Calculated properties

HISS predicts that N on O's site with added H near the interface of amorphous SiO2 on amorphous InGaZnO4 (model 2) (6.4 Å into the amorphous InGaZnO4 from interface 1) (remark: one site in one model; includes a wider rearrangement of the stack; an unsure charge correction; the defect moves or rebonds away from this site; its depth differs with its charge; not checked against measurements) has an energy released on binding a free H atom, with the defect in charge state +4 both before and after of 2.59 eV.
DFT (r2SCAN) predicts that a defect pair of the C self-interstitial and a C antisite on the Si site (C_i–C_Si) in 4H-SiC [P63mc, #186] (charge-state-specific ground-state geometry) (remark: not checked against measurements) has a lowest of the three principal elastic dipole components, charge +2, Fermi level pinned to the VBM (positive = lattice dilation) of -10.0 eV, an intermediate principal value of the elastic dipole tensor (positive = expansive) for charge state +2, Fermi level at the VBM of -8.6 eV and a largest eigenvalue of the defect force-dipole tensor at charge +2, with the Fermi level at the valence band edge (positive when the defect expands the lattice) of 22.0 eV.
DD-PBE0 on HSE06 geometries gives Co on Hf's site in HfZrO4 [Pc] (polar orthorhombic phase, Hf and Zr in alternate (001) planes, charge +1, spin 1, about C1 symmetry, nucleus: Zr with 7 O at 2.08 to 2.29 Å, 3.63 Å from the atom with the most spin) (remark: not checked against measurements; a lower, rearranged state exists; the ground state is unsure) a CQ(⁹¹Zr) of 30.4 MHz.
r2SCAN on r2SCAN+rVV10 geometries predicts that the reaction Si-CH3 + HBr → Si-Br + CH4 of one molecule with one Si-CH3 bond in organosilicate glass (SiCOH) with one methyl group to each Si (modelled as Si22C22O33H66) (at one 1.84 Å bond picked as typical, with the attacked Si bonded to O at 1.62, O at 1.63, O at 1.63 and C at 1.84 Å, and the leaving C to 3 H and 1 Si at angles of 111°, 111° and 111° to the bond) (remark: the same calculation in r2SCAN+rVV10 missed its lab check on reaction energies; the glass is a bond-switching model) has a ΔEr (free gas + empty glass → reacted glass + free gaseous byproduct, < 0 if favorable) of -0.99 eV.
binary-encounter-Bethe (BEB) theory on Hartree-Fock orbitals with an ωB97M-V threshold predicts that gaseous GeMe2(tBu) (name: (tert-butyl)dimethylgermanium) (remark: this method missed its lab check) has a peak electron-impact TICS of 20.3 Å².
DFT (r2SCAN) predicts that a defect pair of a Li interstitial and substitutional Sn (Li_i–Sn_Ge) in Ge-I (at the measured lattice, charge +1, atom: Sn with 4 Ge at 2.57 to 2.63 Å and 1 Li at 2.89 Å, part of the defect) has a ground-state Bader charge of Sn of 0.24 e.
r2SCAN+rVV10 gives the reaction H* + H* → H2(g) (recombinative desorption) at two bonded surface atoms (In-H and N-H) on otherwise clean InN(10-10) (1.61 nm² cell) (remark: this method missed its lab check on barriers) an Ea of 2.44 eV and an Ea,rev (from adsorbed products) of 0.62 eV.
hybrid DFT (HSE06) gives a Ru interstitial (Ru_i) in cubic ZnS (remark: a lower state may be missing; a charge may not be stable; this method missed its lab check) a lowest stable charge state q of -1 e.
PBEsol on HSE06 geometries gives interstitial W in zinc-blende GaAs [F-43m] (charge +2, spin 1, about C3v symmetry, nucleus: Ga with 4 As at 2.38 to 2.53 Å and 1 W at 2.69 Å, 2.69 Å from the atom with the most spin, mean of 3 alike) a spin-up minus spin-down electron count in the atom's Voronoi cell of 0.035 electrons.
DD-RSH-CAM gives a Mg interstitial (Mg_i) in ordered In0.5Al0.5P [P-4m2, #115] (remark: a lower state may be missing; the guest may have taken a host atom's site; this method missed its lab check) a charge-state transition level (2+/0) referenced to the VBM of 2.05 eV and a charge-state transition level (2+/0) under the CBM of 0.33 eV.
a mean-field microkinetic model on r2SCAN+rVV10//rev-vdW-DF2 (worse than guessing on published processes) predicts that the Al3Ta film grown by thermal ALD from successive TaF5, Al(CH3)3 and H2 exposures, in that order, on Al-terminated Al3Ta(110) (doses: 10 Pa for 2 s then 100 Pa for 10 s then 100 Pa for 10 s, with 5 s purges) (remark: this model missed its lab check; saturation is unsure, as dense layers rebuild the surface; no growth of Al3Ta, with solid C favoured; that may be false, as this functional puts deposition too far uphill; the co-reactant alone keeps depositing its own metal; a gap in growth may be false, as a full layer can jam in the model; the cycles swing, perhaps falsely, and their mean is taken) has a net Al atom uptake per ALD cycle at 400 °C of 1.3 atoms/nm² and a net Ta atom uptake per ALD cycle at 400 °C of 0.094 atoms/nm².
r2SCAN+rVV10//rev-vdW-DF2 predicts that CH2 adsorbed on Ir(111) precovered with 2.9 CH2CHCH2 per nm² (1.03 nm² cell) (remark: the same calculation in rev-vdW-DF2 missed its lab check on clean surfaces; an adsorbed state may be short-lived) has a change in adsorption energy relative to the clean surface (positive = weaker binding) of 0.03 eV.
DFT (r2SCAN) predicts that α-Ga2O3 (R-3c) doped with Ti on 3.12% of the Ga sites (1.3×10²¹ cm⁻³) (periodic array of neutral dopants, at the undoped r2SCAN lattice, a competing form, site symmetry 3) (remark: not checked against measurements) has a ΔE with respect to the energetically preferred structure of site symmetry 1 of 0.17 eV, an average first-shell distance around titanium of 2.034 Å, a smallest interatomic separation between Ti and its nearest neighbors (NN) of 1.978 Å, a longest Ti nearest-neighbor bond length of 2.090 Å, a distance of Ti from the ideal lattice position of 0.02 Å and a total magnetic moment per dopant of 0.93 μB.
hybrid DFT (HSE06) gives Al-site Na (Na_Al) in α-Al2O3 (remark: the host's gap may be too narrow) a charge-state transition level (0/1-) referenced to the VBM of 1.21 eV.
HSE06 ΔSCF on r2SCAN+rVV10 geometries predicts that a surface O atom (bonded to 5 La; 3.3 Å below the adsorbate-free surface's top heavy atom) beside the adsorbed product of the step O-H* + AlCl3 → O-AlCl2* + HCl on hydroxylated hexagonal La2O3(0001), with 10.0 OH per nm² (coverage 0.83 per nm²) (remark: its lab check passed, but had no case like this; one of several forms of this termination; the surface is metastable, as it has a lower form; the substrate's O line converged slowly; the product may have lower forms; a little less sure, as it converged slowly) has an O 1s binding energy shift relative to the substrate peak of -0.50 eV.
r2SCAN+rVV10 predicts that Sn(NMe2)4 adsorbed on α-cristobalite SiO2(101) with 4.9 F per nm² (intact molecule, surface coverage 0.61 nm^-2) (remark: not checked against measurements) has an adsorption energy, defined as E(adsorbate/surface) − E(surface) − E(free adsorbate) of -0.88 eV.